Ba3InBi3 in P63/m
functional: r2SCAN+rVV10
ab-plane effective electron mass: 0.34 m₀
electron m* (∥ c): 0.48 m₀

RbSeF6 in R-3m
functional: r2SCAN
4p orbital population per Rb atom (occupied states): 6.0
occupied Rb 4p band center relative to the valence band maximum: -8.90 eV
4p orbital population per Se atom (occupied states): 1.4
occupied Se 4p band center relative to the valence band maximum: -7.78 eV
2p orbital population per F atom (occupied states): 5.4
occupied F 2p band center relative to the valence band maximum: -4.39 eV

Al2MgSe4 in I-4
functional: r2SCAN+rVV10
bulk modulus of elasticity: 40.5 GPa

Bi2TbTl3Se6 in C2/m
functional: r2SCAN+rVV10
electron effective mass along an axis tilted 12 degrees from [10−1]: 0.16 m₀
electron mass parallel to the b-axis: 0.32 m₀
electron effective mass along an axis tilted 17 degrees from [101]: 0.42 m₀

In2Au2CaBa in P-3m1
functional: r2SCAN
real part of the dielectric function at 633 nm: -4.2
imaginary part of the dielectric constant at a wavelength of 633 nm: 18

Ga3CoHf3Ge2 in P-62m
functional: r2SCAN
Hf 5d partial density of states at the Fermi level per eV per Hf atom: 0.76
Co 3d partial density of states at the Fermi level per eV per Co atom: 0.45
Ga 4s partial density of states at the Fermi level per eV per Ga atom: 0.019
Ga 4p partial density of states at the Fermi level per eV per Ga atom: 0.12
Ge 4s partial density of states at the Fermi level per eV per Ge atom: 0.013
Ge 4p partial density of states at the Fermi level per eV per Ge atom: 0.066

BaIr2P2 in P3221, 193Ir Mössbauer spectrum
functional: r2SCAN
average Mössbauer isomer shift (IS) referenced to iridium metal: -0.07 mm/s

MnAgNaI4 in I-4
functional: r2SCAN+U+rVV10
Mn magnetic moment: 4.52 μB

GaCd2LiO4 in I-4
functional: r2SCAN shifted to the HSE06 gap
calculated absorption onset relative to the band gap: 0.04 eV
absorption threshold for vertical transitions at α = 10 μm⁻¹: 3.19 eV
optical absorption coefficient for vertical transitions at a wavelength of 589 nm: 0.00 per μm
photovoltaic efficiency limit of a 0.5 μm film from direct optical transitions: 10.8 %

Zn5Ni6Ge in Immm
functional: r2SCAN
N(EF): 0.38 per eV per atom

MgZr3Ir4 in R-3m
functional: r2SCAN
DOS at the Fermi level (SOC included): 0.75 per eV per atom
cohesion energy calculated with SO coupling: 6.33 eV/atom

AlCa in Pbcm
functional: r2SCAN
shortest Al–Al bond length: 2.71 angstrom
first-neighbor distance r(Ca–Al): 3.16 angstrom